First-principles data

At the r²SCAN+rVV10 level, the reaction O-GaMe2* + H2O → O-GaMe(OH)* + CH4 (co-reactant's ligand exchange; following O-H* + GaMe3 → O-GaMe2* + CH4; the grafted Ga is bonded to one O and one OH of the surface) on hydroxylated α-Al2O3(0001), with 15.3 bridging OH per nm² (1.37 nm² cell) shows a d(Ga–O) of the new bond in the product of 1.83 Å.